Computed values

DFT (r2SCAN) run on Ta3W13 (space group #221) finished: net moment = 0.00 μB per atom
DFT (r2SCAN) run on Co5MgY12 (space group #71) finished: shear modulus = 25 GPa, Young's modulus = 65 GPa
G0W0@r2SCAN, before the exciton run on CsSbSnTe3 (space group #11) finished: computed band gap by G0W0, before the exciton = 1.33 eV
DFT (r2SCAN) run on MnFeO(PO4) (space group Pnma) finished: energy of formation = -2.14 eV per atom
r2SCAN+D4 run on C2H6S2 (space group #14) finished: volume = 11.6 Å³ per atom
DFT (r2SCAN) run on MnSiZr (space group #62) finished: shear modulus = 99 GPa, Young's modulus = 236 GPa
AFQMC on cohesion (against r2SCAN) run on As2Mg2Zn (space group #156) finished: correction by AFQMC to the cohesive energy = -0.06 eV per atom
DFT (r2SCAN) run on half-Heusler MgNiSb finished: shear modulus = 51 GPa, Young's modulus = 128 GPa
r2SCAN+rVV10 run on BaO (space group #194) finished: bulk modulus = 63 GPa [observed: BaO (halite, Fm-3m): bulk modulus = 66.2 GPa (isothermal)]
DFT (r2SCAN) run on SnTi6Zn (space group #200) finished: net moment = 0.00 μB per atom
r2SCAN+U, with HSE06's ε∞ run on Ni2O4Si (space group #227) finished: static permittivity = 8.2 [observed: Ni2O4Si (olivine, Pnma): static permittivity = 7.04 (ceramic, microwave frequency, 95.7% dense, Hakki-Coleman resonator)]
r2SCAN+rVV10 run on AuInTe2 (space group #121) finished: density = 7.06 g/cm³, energy above competing phases = 8 meV/atom, cohesive energy = 3.14 eV/atom